A defect pair of a lithium substitutional on aluminum and hydrogen at an interstitial site (Li_{Al}–Hᵢ) in wurtzite aluminium nitride (space group P6₃mc) (charge +1, spin 1, about Cs symmetry, nucleus: N with 3 Al at 1.90 to 1.94 Å and 1 Li at 2.03 Å, with the most spin, mean of 2 alike) was studied in PBEsol on HSE06 geometries (remark: the ground state is unsure), where its a_iso(¹⁴N) equals 6.07 MHz, its ¹⁴N anisotropic hyperfine constant b (A∥ = a + 2b) equals 12.8 MHz, its ¹⁴N nuclear quadrupole coupling constant equals 3.93 MHz and its net spin within the atom's Voronoi cell equals 0.564 electrons.